1. α-cristobalite SiO2(101) with 2.4 OSiMe3 and 2.4 OH per nm², O atom (in O2; bonded to O, and to C of the surface; accepting an H bond from O) of reacted O2 (turned into CH3O2 (with CH3 from the slab, on Si)), coverage 0.61 per nm²: r²SCAN+rVV10 (remark: one of several forms of this termination; other products may be lower) bond distance R(O–O) 1.47 Å, bond length between adsorbate O and surface C 1.42 Å, hydrogen-bond distance to the H of the donor O–H group 1.72 Å, height relative to the topmost heavy atom of the surface before adsorption -2.0 Å
2. HfO2(-111) (monoclinic, clean surface), surface O atom (bonded to O and 2 Hf; 1.5 Å below the adsorbate-free surface's top heavy atom; one of 2 alike) beside reacted XeF2 (split into Xe (on Hf) and 2 × F (on Hf)), coverage 0.76 per nm²: r²SCAN+rVV10 (remark: other products may be lower) bond distance R(O–O) 1.46 Å, r(O-Hf) 2.26 Å